Simulation summary

Compound, Space group, System, Theory, Remark, Result, measured
SnNiO₂, "P6₃/mmc, No. 194", -, PET-OMat-S (machine-learned potential), not the ground state, incompressibility 120 GPa, -
SnTeHBr, "R3m, No. 160", -, HSE06+D3(BJ), -, softest optical mode frequency at q = 0 (negative if unstable) 31.07 cm⁻¹, -
SnPb₂Br₆, "R3̄m, No. 166", at 4 GPa, DFT (LDA), -, softest optical mode frequency at q = 0 (negative if unstable) 28.42 cm⁻¹, -
AgNa₂LiI₄, "I4̄2m, No. 121", -, DFT (r2SCAN), -, low-frequency dielectric constant 4.7, -
Pd₂ScZn₂, "C2/m, No. 12", in the Mg₂ScPd₂ lattice, hybrid DFT (HSE06), -, density of electronic states g(E) within roughly 0.2 eV on either side of the Fermi level 0.344 states/eV per atom, -
LaCuSb, P-6m2, on the lattice of LaPtSb, DFT (r2SCAN), -, ρλ perpendicular to the c-axis 18.23 10⁻¹⁶ Ω m²; ρλ figure of merit for c-axis transport 17.01 10⁻¹⁶ Ω m², -
ZnLiCsO₂, "I4̄m2, No. 119", -, DFT (r2SCAN), -, computed band-gap energy 3.11 eV, -
GaAl2BP4, Amm2, -, DFT-PBEsol, without LO-TO splitting, ω_max(Γ) 600 cm⁻¹, -
PbVO₂, "R3̄m, No. 166", -1% uniaxial strain parallel to [112̄0], DFT-PBEsol, -, lattice parameter c 20.69 Å; volumetric mass density 8.466 g cm⁻³; mean nearest-neighbour (NN) spacing 2.137 Å; min. Pb–1NN distance 2.492 Å; maximum first-shell Pb–neighbour separation r_max 2.492 Å; mean lateral strain ε_lat 0.470 %, -
ZnBaGe, "P6̄m2, No. 187", -, PET-OMat-S (machine-learned potential), -, softest optical mode frequency at q = 0 (negative if unstable) 82.08 cm⁻¹, -
alpha-cristobalite silicon dioxide, -, -, DD-PBE0, -, computed band-gap energy 10.16 eV, "SiO2 (amorphous, fused silica): band gap 9.0 eV (298 K)"
Ga2AlP2As, Cm, +1.6% uniaxial strain along [100], DFT-PBEsol, without LO-TO splitting, ω_max(Γ) 426 cm⁻¹, -
MoF3, R-3c, -, hybrid DFT (HSE06), not the ground state; without LO-TO splitting, ω_max(Γ) 625 cm⁻¹, -
Rb4PdPtSe4, C2/m, -, DFT (r2SCAN), -, highest phonon frequency at q = 0 for the cell used in the calculation 229.1 cm⁻¹; mixing enthalpy with respect to Immm Rb₂PdSe₂ and Immm Rb₂PtSe₂ 1.746 meV atom⁻¹, -
PtNa₂O₂, "P3̄m1, No. 164", in the Na₂NiO₂ lattice, DFT (r2SCAN), -, softest optical mode frequency at q = 0 (negative if unstable) -377.7 cm⁻¹, -
Al₄Cu₂CoIr, "Cmm2, No. 35", -, PET-OMat-S (machine-learned potential), without LO-TO splitting, ω_max(Γ) 498 cm⁻¹, -